Calculated properties

- monoclinic Mg2Pd2Ga3 [C2/m, No. 12], (001) facet, t_film = 6.2 Å: r2SCAN+SOC electronic DOS in a window of about ±0.2 eV centered on the Fermi energy 0.832 states/eV per atom
- Sr2MgAu [P4/mmm]: HSE06 electronic DOS in a window of about ±0.2 eV centered on the Fermi energy 0.677 states/eV per atom
- tetragonal Hf2Rh2In [P4/mbm, No. 127], (101) facet, t_film = 10.3 Å: HSE06 (remark: doubtful) electronic DOS in a window of about ±0.2 eV centered on the Fermi energy 0.481 states/eV per atom
- tetragonal TaPt [P4/nmm, No. 129], (110) facet, t_film = 7.1 Å: r2SCAN+D3(BJ) (remark: doubtful) electronic DOS in a window of about ±0.2 eV centered on the Fermi energy 0.679 states/eV per atom
- orthorhombic Sc3Rh [Pnma, No. 62], (010) facet, t_film = 8.4 Å: optPBE-vdW electronic DOS in a window of about ±0.2 eV centered on the Fermi energy 1.497 states/eV per atom
- tetragonal InAl5 [P4/mmm, No. 123], (110) facet, t_film = 10.4 Å: GAM electronic DOS in a window of about ±0.2 eV centered on the Fermi energy 0.425 states/eV per atom
- rhombohedral Hf2ZrNbN4 [R-3m, No. 166], (11-20) facet, t_film = 6.3 Å: r2SCAN electronic DOS in a window of about ±0.2 eV centered on the Fermi energy 0.494 states/eV per atom
- orthorhombic MgYPd [Pnma, No. 62], (001) facet, t_film = 8.6 Å: r2SCAN electronic DOS in a window of about ±0.2 eV centered on the Fermi energy 0.787 states/eV per atom
- hexagonal Sc3Ir2In3 [P-62m, No. 189]: LDA electronic DOS in a window of about ±0.2 eV centered on the Fermi energy 0.692 states/eV per atom
- hexagonal Ti2Si [P-62m, No. 189], (10-10) facet, t_film = 17.7 Å: HSE06 electronic DOS in a window of about ±0.2 eV centered on the Fermi energy 0.470 states/eV per atom
- tetragonal La2Ta2O5Se2 [I4/mmm, No. 139], (101) facet, t_film = 4.0 Å: HSE06 electronic DOS in a window of about ±0.2 eV centered on the Fermi energy 0.526 states/eV per atom
- Zr6NbRh5 [Immm], (001) surface, 6.9 Å film: HSE06 electronic DOS in a window of about ±0.2 eV centered on the Fermi energy 0.638 states/eV per atom
- BaCrS2 [P4/nmm], (100) surface, 11.4 Å film: PBEsol electronic DOS in a window of about ±0.2 eV centered on the Fermi energy 0.304 states/eV per atom, near-E_F spin polarization 77.96 %, largest single-site spin moment (m_max) 3.399 μ_B
- tetragonal ScZr4Ru5 [P4/mmm, No. 123]: MS-PBEl electronic DOS in a window of about ±0.2 eV centered on the Fermi energy 0.276 states/eV per atom
- orthorhombic Zr6IrCu5 [Cmmm, No. 65], (010) facet, t_film = 6.8 Å: r2SCAN electronic DOS in a window of about ±0.2 eV centered on the Fermi energy 1.200 states/eV per atom
- tetragonal LaNi4Zn2 [I4/mmm, No. 139], (100) facet, t_film = 9.3 Å: HSE06 electronic DOS in a window of about ±0.2 eV centered on the Fermi energy 0.420 states/eV per atom